r2SCAN predicts that the 193Ir Mössbauer spectrum of Fe4RhIr (C2/m) has a quadrupole splitting (Ir) of 0.31 mm/s, a field gradient Vzz (Ir) of 1.94 ×10²¹ V/m² and a field gradient's asymmetry (Ir) of 0.47.
HSE06 predicts that interstitial H in marcasite FeTe2 (Pnnm) has a transition level above valence band (+1/-1) of 0.65 eV and a transition level below conduction band (+1/-1) of 0.44 eV.
r2SCAN with HSE06 band edges gives O on N's site in Sm2O2(CN2) (P-3m1) (in the growth that favours it most) a formation energy with Fermi level at valence band top (charge +1) of -0.57 eV.
r2SCAN predicts that the 193Ir Mössbauer spectrum of Ca2Ni3IrGa4 (P-4m2) has a quadrupole splitting (Ir) of 2.40 mm/s, a field gradient Vzz (Ir) of 15.6 ×10²¹ V/m² and a field gradient's asymmetry (Ir) of 0.00.
r2SCAN+rVV10 gives HgCd2Te2Se (Cmc21) a rms displacement along one axis at 298 K (Hg) of 0.196 Å, a rms displacement along one axis at 298 K (Cd) of 0.163 Å, a rms displacement along one axis at 298 K (Te) of 0.142 Å and a rms displacement along one axis at 298 K (Se) of 0.143 Å.
r2SCAN+rVV10 shifted to the HSE06 gap predicts that Rb2PaPu2S6 (C2/m) has a direct absorption at 589 nm of 18 per μm.
r2SCAN gives Ti3Ir2Ge3 (P-62m) a quadrupole coupling size (Ir) of 191 MHz and a highest NQR line (Ir) of 95.7 MHz.
r2SCAN gives NbCr2P (Cmcm) (remark: With all its spins parallel, the crystal lies 92 meV per spin above this order in r2SCAN, which is far less than in the model. So its spins don't follow the model, and none of these values can be relied on) a Neel temperature of 577 K, a mean field temperature of 980 K, a Curie Weiss temperature of -952 K, a magnon bandwidth of 324 meV and a fastest magnon speed of 85 km/s.
r2SCAN+SOC predicts that VPt6Au (P4/mmm) has a magnetic anisotropy constant of -0.25 MJ/m³ and a magnetic anisotropy energy of -0.19 meV per magnetic atom.
r2SCAN with HSE06 band edges predicts that Nb incorporated on the Ti sublattice in PbTiO3 (C2/c) (site 4e at 0 0.7 0.25) has a transition level above valence band (+1/0) of 3.28 eV and a transition level below conduction band (+1/0) of 0.57 eV.
r2SCAN+SOC predicts that Mn3Fe (Pmmm) has a magnetic anisotropy constant of 1.21 MJ/m³, a magnetic anisotropy energy of 0.10 meV per magnetic atom, a magnetic anisotropy field of 2.5 T, a magnetic hardness parameter of 1.00 and a bound on the energy product of 302 kJ/m³.
r2SCAN gives Sc3Au2 (P4/mbm) a field gradient Vzz (Au) of 30.7 ×10²¹ V/m², a field gradient's asymmetry (Au) of 0.06, a quadrupole coupling size (Au) of 406 MHz and a highest NQR line (Au) of 203 MHz.
r2SCAN predicts that Ba2AuIn2 (Amm2) has a field gradient Vzz (Au) of 36.3 ×10²¹ V/m², a field gradient's asymmetry (Au) of 0.30, a quadrupole coupling size (Au) of 480 MHz and a highest NQR line (Au) of 244 MHz.
r2SCAN+SOC gives Ni2RhSn (C2/m) a magnetic anisotropy constant of 0.090 MJ/m³, a magnetic anisotropy energy of 0.061 meV per magnetic atom, a magnetic anisotropy field of 1.1 T, a magnetic hardness parameter of 1.57 and a bound on the energy product of 9 kJ/m³.
r2SCAN+SOC gives mobile electrons in 413 MAX phase AlTi4N3 (remark: The undoped crystal's own electrons and holes change the coefficient by 10 μV/K or more up to 10²¹ per cm³ at 300 K, up to 10²¹ at 600 K and up to 10²¹ at 900 K, and the second set's often at heavier doping and lower temperature too. Those values hang on the overlap, and on giving electrons and holes the same relaxation time. r2SCAN can close a real gap. HSE06 gives these bands no gap) a Seebeck coefficient at 300 K (doping 1e+18 per cm³) of -8 μV/K and a Seebeck coefficient at 300 K (doping 1e+19 per cm³) of -8 μV/K.
r2SCAN predicts that CaNiN (P4/mmm) has a shear modulus of 60.8 GPa, a Young's modulus of 154 GPa, a Poisson ratio of 0.26, a density of 4.21 g/cm³, a hydrostatic bulk modulus of 98.4 GPa and a universal anisotropy index of 2.8.
r2SCAN gives Sr4Zn6F19 (I23) (at 300 K) a frequency below which heat is carried (50%) of 46 cm-1 and a frequency below which heat is carried (90%) of 113 cm-1.
HSE06+SOC gives the junction between InAsSb (31.25% Sb) and InGaSb (56.25% In), coherently strained to (001)-oriented InAs0.6875Sb0.3125 a theoretical first layer's gap of 0.073 eV.
r2SCAN with HSE06 band edges predicts that Ge vacancy in titanite-type CaGe2O5 (C2/c) (site 4e at 0 0.69 0.25) has a unpaired electrons (charge +4) of 4.
r2SCAN+SOC gives Ta2FeB2 (Cmmm) an orbital moments (spins along [1 −0.29 0], Fe) of 0.105 μB and an orbital moments (spins along [410], Fe) of 0.103 μB.
HSE06+SOC predicts that electrons in Ca2Sc2Si2O (I4/mmm) has a highest power factor over relaxation time (300 K) of 3.7 ×10¹⁰ W/(m K² s), a highest power factor over relaxation time (600 K) of 7.8 ×10¹⁰ W/(m K² s) and a highest power factor over relaxation time (900 K) of 12 ×10¹⁰ W/(m K² s).
r2SCAN with HSE06 band edges gives an interstitial Cu atom in alpha-Al2O3 (in the growth that favours it most) a formation energy with Fermi level at valence band top (charge +3) of -2.42 eV and a formation energy with Fermi level at valence band top (charge +2) of -1.10 eV.
r2SCAN predicts that V14MoIr (P4/mmm) has a bulk over shear modulus of 3.75.
r2SCAN with HSE06 band edges gives O incorporated on the N sublattice in low-pressure Mg3BN3 (site 2c at 1/3 2/3 0.25, in the growth that favours it most) a formation energy with Fermi level in mid gap of -0.37 eV.
r2SCAN predicts that UOs2Si2 (I4/mmm) has a field gradient Vzz (Os) of 7.78 ×10²¹ V/m², a field gradient's asymmetry (Os) of 0.18, a quadrupole coupling size (Os) of 162 MHz and a highest NQR line (Os) of 81.4 MHz.
r2SCAN with HSE06 band edges gives a Hf antisite on the Ca site in Ca2Al2Hf2O9 (Pbcn) a transition level below conduction band (-1/-2) of 0.31 eV.
r2SCAN+rVV10 with HSE06 band edges gives the 2D heterostructure Bi2Te3/GeH (remark: unreliable, as it has next to no gap) an electron barrier from the lower sheet into the upper of -1.927 eV.
r2SCAN predicts that MgIr2In2 (Immm) has a quadrupole coupling size (Ir) of 545 MHz and a highest NQR line (Ir) of 275 MHz.
r2SCAN+rVV10 gives BaCa3Pt (Pmn21) a field gradient Vzz (Pt) of 13.5 ×10²¹ V/m² and a field gradient's asymmetry (Pt) of 0.05.
r2SCAN gives La2Y3Au2 (C2/m) a field gradient Vzz (La) of -9.96 ×10²¹ V/m², a field gradient's asymmetry (La) of 0.37, a quadrupole coupling size (La) of 49.6 MHz, a highest NQR line (La) of 10.5 MHz, a field gradient Vzz (Au) of 24.4 ×10²¹ V/m² and a field gradient's asymmetry (Au) of 0.53.
r2SCAN predicts that Na2AgNpSe4 (P2/m) has an energy above hull of 74 meV/atom.
r2SCAN+SOC gives Nb2VFe (P4/mmm) an orbital moments (spins along c, Fe) of 0.034 μB and an orbital moments (spins along a, Fe) of 0.033 μB.